Simulation summary

When monoclinic MgCu2GeSe2S2 (space group C2) is calculated with HSE06, the computed energy gap is 1.62 eV.

We ran r2SCAN+rVV10 on tetragonal AgTc2Zr3 (space group P4/mmm) and found that its computed energy gap is 0.00 eV.

We ran DD-r2SCANH with spin-orbit coupling on tetragonal Al2InNaTe4 (space group I422) and found that its computed energy gap is 2.35 eV.

We ran r2SCAN on tetragonal Pd2Rh (space group I4/mmm) and found that its computed energy gap is 0.00 eV.

When Ba4Mn3TiO12 (space group R-3m) is calculated with HSE06, the computed energy gap is 3.64 eV.

When Sr2YSbO6 (space group P21/c) is calculated with HSE06, the computed energy gap is 5.86 eV.

When orthorhombic ScBiS3 (space group Pnma) (start: r²SCAN) is calculated with GW (G0W0@r2SCAN), the computed energy gap is 2.37 eV.

When monoclinic sodium trivanadate (space group P2_1/m) is calculated with HSE06, the computed energy gap is 3.05 eV.